RPBE//rev-vdW-DF2 run on surface step CH3CO* + O* → CH2CO* + OH* on the (110) face of molybdenum (remark: not checked against measurements) finished: energy change of the surface reaction, each species adsorbed on its own = 0.99 eV
r²SCAN+rVV10 run on AlMe3 adsorbed on hydroxylated MgO(111), with 13.1 bridging OH per nm², coverage 1.09 per nm², intact finished: shortest bond from adsorbate Al to surface O = 1.90 Å, largest Al-C bond length change upon adsorption = 0.047 Å
DLPNO-CCSD(T)/CBS//B3LYP-D4 plus ωB97M-V/SMD solvation run on Si-C bond breaking by HF in the water-solvated Si(OH)3-CH3 cluster model of a low-permittivity organosilicate, 3 further explicit waters, etchant at 1 mol/L, a second alternative to the lowest path found, dissociative path (remark: this method missed its lab check; rough, as a constrained structure stands in for a saddle) finished: overall free-energy barrier ΔG‡ (25 °C, largest climb from the reactants or any earlier minimum) = 198.9 kJ mol⁻¹
r²SCAN-D4/SMD//B3LYP-D4 run on the aqueous cleavage of the Si-H bond of Si(GeH3)(SiH3)2-H (a cluster model of SiGe) by F⁻, 3 further explicit waters, etchant at 1 mol/L, associative path (remark: this method missed its lab check; the change with temperature is unreliable) finished: log10(k_Eyring/s⁻¹) per bond at 80 °C with 1 mol/L etchant = -5.7
harmonic transition-state theory on r²SCAN+rVV10//rev-vdW-DF2 run on surface dissociation step C2H2* + * → CHC* + H* on Si/Ti-terminated Ti5Si3(0001) (remark: the same calculation in rev-vdW-DF2 missed its lab check on barriers; run without spin, with rev-vdW-DF2's change with spin added; the program warned about an electronic state; the barrier may be too low, as DFT didn't follow the whole path) finished: base-10 logarithm of the forward reaction rate constant in s⁻¹ at 200 °C = 2.6, base-10 logarithm of the forward reaction rate constant in s⁻¹ at 300 °C = 4.4, base-10 logarithm of the forward reaction rate constant in s⁻¹ at 400 °C = 5.7, common logarithm of the rate constant of the back reaction in s⁻¹ per site, at 300 °C and unit coverages = -2.2, log10 of the reactive sticking probability at 300 °C = 0.0
rev-vdW-DF2 run on surface dissociation step C2H6* + * → C2H5* + H* on Al/Sc-terminated Al3Sc(111) finished: breaking C-H bond distance at the TS = 1.62 Å, TS imaginary mode frequency with a frozen slab (absolute value) = 1062 cm-1, Bader charge on the adsorbate in the transition state (net) = -0.85 e, change in forward activation energy on including zero-point energy = -0.20 eV
r²SCAN+rVV10//rev-vdW-DF2 run on the reaction Mo(N(CH3)2)2N* + H* → Mo(N(CH3)2)N* + HN(CH3)2* on Mo/N-terminated β-Mo2N(001) (remark: this method puts whole depositions too far uphill) finished: energy change of the surface reaction, each species adsorbed on its own = 0.75 eV
ωB97M-V//PBE0-D3(BJ) run on gas-phase reaction MoOCl4 → MoOCl3 + Cl finished: bond dissociation energy at 298 K (as an enthalpy) = 181.2 kJ mol⁻¹, ΔG (298 K, 1 bar) = 133 kJ mol⁻¹, ΔG (500 K, 1 bar) = 101 kJ mol⁻¹, ΔG (700 K, 1 bar) = 70 kJ mol⁻¹
r²SCAN+rVV10 run on amorphous SiO2 slab bearing 4.1 surface Si-CH3 groups per nm², full inhibitor layer of aniline (bound by aniline → C6H6N* + H*, opening a bond of the surface), grafting density 2.8 molecules/nm², 1.45 nm² simulation cell (remark: one patch of a glass that a learned potential made; sensitive to the site; the slab may have a lower form; this layer may not form) finished: absolute energy of the slab's highest occupied level (vs. vacuum) = -5.12 eV, LUMO energy of the slab relative to the vacuum level = -1.21 eV
rev-vdW-DF2 with spin-orbit coupling run on parallel bilayer of CdI2-type ZnCl2 on H-MoTe2 in AbA BcA stacking, stacking listed bottom to top, anions in uppercase, layers strained to a common in-plane lattice constant (remark: not checked against measurements) finished: theoretical bandgap energy = 1.00 eV
r²SCAN ΔSCF on r²SCAN+rVV10 geometries run on OH-terminated amorphous InGaZnO4 (6.9 OH nm⁻²), surface Ga atom (bonded to 4 O; 2.5 Å below the surface's top heavy atom; one of 2 alike) (remark: its lab check passed, but had no case like this; one small patch, and a learned potential made the glass; the surface is metastable, as it has a lower form) finished: E_B(Ga 2p3/2) − E_B(substrate Ga 2p3/2) = 0.51 eV, Ga 2p3/2 initial-state shift vs. the substrate line = 0.31 eV, relaxation contribution to the Ga 2p3/2 chemical shift with respect to the substrate peak = 0.20 eV
r²SCAN+rVV10//rev-vdW-DF2 run on CoH(PF3)4 adsorbed on the Al/Co termination of CoAl(110) (remark: the same calculation in rev-vdW-DF2 missed its lab check; the slab's lower magnetic state isn't used) finished: adsorption energy E_ads (negative = bound) = -0.62 eV, energy of formation from Co(s), HF(g), PH3(g) and H2(g) = -9.05 eV
transition-state theory on rev-vdW-DF2//r²SCAN+rVV10 run on clean Si(001)-(2×1) surface, reaction Ge2H6(g) → Ge2H5* + H* (dissociative adsorption) at neighbouring atoms of two dimers in one row (bare Ge and bare Ge), 2.36 nm² surface cell (remark: r2SCAN+rVV10 missed its lab check on barriers) finished: log10 of the reaction rate per free site in s⁻¹ from the gas at 1 Torr and 400 °C = 2.6, log10 of the reaction rate per free site in s⁻¹ from the gas at 1 Torr and 600 °C = 2.2, log10 of the reaction rate per free site in s⁻¹ from the gas at 1 Torr and 800 °C = 2.0, log10 of the reaction rate per free site in s⁻¹ from the gas at 1 Torr and 1000 °C = 1.9, log10[k(400 °C)/s⁻¹], starting from the adsorbed state = 9.6, log10[k(600 °C)/s⁻¹], starting from the adsorbed state = 10.0
rev-vdW-DF2//r²SCAN+rVV10 run on amorphous Si3N4 surface with 4.3 F/nm² and 4.3 NH/nm², etch step (*N)2SiF2 + FNO(g) → (*N)SiF3 + *N(NO) (FNO breaking the Si-N back bond; once the site has reacted with 1 HF), at the Si atom initially bonded to two F (1.58, 1.58 Å) and two N (1.72, 1.74 Å), 1.72 Å bond cleaved, 1.16 nm² surface cell (remark: r2SCAN+rVV10 missed its lab check on barriers; a lower path may exist; its edge-sharing tetrahedra may be unusually reactive; one patch of a glass that a learned potential made; one site of one small amorphous model; the surface is metastable, as it has a lower form) finished: forward barrier from the adsorbed state = 0.66 eV, transition-state energy minus the sum of the isolated reactant energies = 0.25 eV, energy barrier for the reverse reaction = 1.21 eV, overall activation energy (maximum energy increase from any state to any subsequent state) = 0.66 eV
RPBE run on a single Mo adatom on Cu(111) with Ni in a quarter of its top layer (remark: the same calculation in r2SCAN+rVV10 missed its lab check on metal adatoms; the added element's arrangement is assumed) finished: adsorption energy relative to the free atom (negative = bound) = -2.404 eV
scalar-relativistic ωB97M-V run on silicon–barium neutral-atom pair in isolation, for the lowest-energy unrestricted determinant found (remark: unlike r2SCAN's) finished: net number of unpaired spins at a separation of 2.4 Å = 0.00
transition-state theory on rev-vdW-DF2//r²SCAN+rVV10 run on TiN (100), bare, reaction RuCp2 → C10H9Ru* + H* (by C-H scission, on the surface's metal atoms; RuCp2 = bis(cyclopentadienyl)ruthenium) at a full inhibitor layer of butanethiol (bound by BuSH → C4H9S* + ½ H2; 5.6 per nm²), less one molecule per cell,, 1.78 nm² surface unit cell, gas-phase pressure of 10 Pa (remark: not checked against measurements; from a constrained structure, not a true saddle; the final products' energy is unknown; the reference layer relaxed to a lower form; with estimated vibrations) finished: log10(net TOF / s⁻¹) at 150 °C, without competing reactions = -43.9, log10(net TOF / s⁻¹) at 250 °C, without competing reactions = -35.5, log10(net TOF / s⁻¹) at 350 °C, without competing reactions = -29.7
r²SCAN run on amorphous In-Ga-Zn oxide (In:Ga:Zn = 1:3:2), O atom (bonded to 1 Ga and 2 Zn; 3.25 Å from the defect) at interstitial H (charge -1; as H on metal; nearest metals Zn at 1.7 Å, Zn at 2.1 Å, Ga at 2.5 Å, In at 3.2 Å and Zn at 3.4 Å) (remark: not checked against measurements; a learned potential made the glass; usually not the lowest form at this charge; without the cell's charged background, about 0.2 eV higher per unit of positive charge; with the core hole its sign may differ) finished: initial-state O 1s core-level binding energy shift relative to the O average in the defect-free film = -0.30 eV, change in the atom's initial-state O 1s binding energy on introducing the defect = -0.17 eV
transition-state theory on ωB97M-V//r²SCAN+rVV10 run on OH-functionalized 4H-SiC(0001) with one group on each top-layer Si atom, (dimethylamino)trimethylsilane adsorbed, 0.98 nm² surface unit cell, gas-phase pressure of 10 Pa (remark: not checked against measurements; on the hexagonally stacked one of this polytype's two terraces) finished: log10 of the equilibrium fractional coverage by the intact molecule at 250 °C, ignoring reactions = -7.9
RPBE at r²SCAN's lattice run on wurtzite aluminum nitride [No. 186], interstitial oxygen atom, charge 0, Cs symmetry, local vibrational mode: the only one finished: ν_harm = 1016 cm-1
RPBE run on trivalent Si center back-bonded to two Si atoms and one O atom near the Si(001)/SiO2 interface, 1.2 Å into the Si from interface 1, total charge 0, reaction: Si• + HCl → Si-Cl + H (remark: one path at one site in one model; the released atom ends up bonded, not free; an end point may not be fully relaxed; the path dips below its end; not checked against measurements) finished: ΔE_FS vs. DB⁰ + HCl(g) = 0.15 eV
PBEsol + non-self-consistent spin-orbit coupling on rescaled r²SCAN geometries run on RhSi [P213], free-standing 0.75 nm diameter [111] nanowire, 28 atoms per repeat, as Rh14Si14, 300 K, current along the wire (remark: not checked against measurements; partly reconstructed from the ideal cut; gapped, so only thermal carriers conduct and the value is very unsure) finished: ballistic Landauer conductance = 0.285 G₀, ballistic conductance per unit area = 0.0500 ×10¹⁵ S/m², Sharvin conductance per unit area relative to the bulk value = 0.497, bulk-normalized conductivity (CRTA, same τ as bulk) = 0.193
CCSD(T)//ωB97X-D3(BJ) run on the gas-phase dissociative electron attachment e⁻ + FeMe → Fe + CH3⁻ (remark: not checked against measurements; spin-contaminated) finished: 0 K thermochemical limit for the reaction = 1.64 eV
r²SCAN run on N_O + H near the interface of amorphous HfO2 on amorphous InGaZn4O7, at a depth of 0.5 Å in amorphous InGaZn4O7 from interface 1 (remark: one site in one model; the passivant doesn't stay bonded at the defect; its depth differs with its charge; not checked against measurements) finished: binding energy with respect to atomic H (positive = exothermic binding), q = +1 → +1 = 3.92 eV, dissociation energy for release of a free H atom, E_F at midgap of a-InGaZn4O7 = 4.30 eV
r²SCAN+rVV10 run on O dangling bond (backed by one Hf) with added H near the interface of amorphous HfO2 on monolayer WSe2, at a depth of 1.3 Å in amorphous HfO2 from interface 1 (remark: one site in one model; this method missed its lab check) finished: O-H bond length, charge state 0 = 0.974 Å, harmonic O-H stretch wavenumber, charge state 0 = 3528 cm-1, anharmonic oxygen-hydrogen stretching wavenumber, charge 0 = 3256 cm-1, harmonic O–deuterium stretch wavenumber, q = 0 = 2568 cm-1, anharmonically corrected O-D stretch wavenumber for charge state 0 = 2426 cm-1
ωB97X-D3(BJ) run on gaseous Si(CH3)(OSiH3)2(OSi(OCH3)2(CH2CH2CH3)) finished: electric dipole moment = 1.49 D
harmonic transition-state theory on RPBE//rev-vdW-DF2 run on the reaction O2* → 2 O* on Al-terminated RuAl(100) precovered with 16.7 O per nm², 1.07 nm² cell (remark: the layer has a lower arrangement that the search missed; the barrier may be too high, as the path starts above the reactants' lowest state; the surface itself rearranges; counts from the reactant's rearranged layer; the top may be too high, as its layer is in a higher form than the reactant's; any barrier to entering the layer is left out; no saddle was found on the path) finished: log10 of the reactive sticking coefficient at 300 °C, neglecting site blocking by the layer = 0.0
r²SCAN+rVV10 run on amorphous Al2O3 surface with an OH density of 7.2 nm⁻², reaction O-H* + MoO2Cl2 → O-MoO2Cl* + HCl at a full inhibitor layer of CF3COOH (bound by CF3COOH + OH* → C2O2F3* + H2O; 3.6 per nm²), less one molecule per cell,, 1.11 nm² supercell (remark: one patch of a glass that a learned potential made; the slab has a lower form) finished: Bader charge of the reacting H atom at the transition state = 0.53 e, Bader charge of the reacting Mo atom at the transition state = 2.61 e, Bader charge of the reacting Cl atom at the transition state = -0.65 e
RPBE run on trinickel silicide [No. 221], V_Ni-V_Si divacancy (remark: the same calculation in r2SCAN missed its lab check on diffusion in compounds; uses lower magnetic states in which it wasn't relaxed) finished: E_m = 0.71 eV, activation energy for diffusion (formation + migration), stoichiometric crystal at 300 °C = 3.94 eV, migration barrier relative to the lowest metastable state along the path = 0.65 eV
HSE06 + Boltzmann transport with a constant mean free path run on Pd16S7 [I-43m], r2SCAN structure (remark: the same calculation in r2SCAN missed its lab check) finished: ordinary Hall coefficient for ω_cτ ≪ 1 at 295 K (R_H < 0 for electrons) = 2.65 ×10⁻¹⁰ m³/C
CCSD(T)//ωB97X-D3(BJ) run on the gas-phase dissociation CFI3 → CI3 + F (remark: not checked against measurements) finished: D_0 = 4.16 eV
r²SCAN with HSE06 band edges run on yttrium aluminum garnet (YAG), ruthenium on the aluminum site, at the 16a Wyckoff position with 6 O nearest neighbours, average distance 1.92 Å finished: most positive stable charge state = 2 e, lowest stable net charge = -1 e